Formula, Symmetry, Method, Remark, Energy relative to the composition-weighted average of VMnB and TiMnB in their Fmmm forms [meV atom⁻¹]
Mn2VTiB2, "Fmm2, No. 42", revTPSS, doubtful: it includes the strain energy of another functional's geometry, 9.342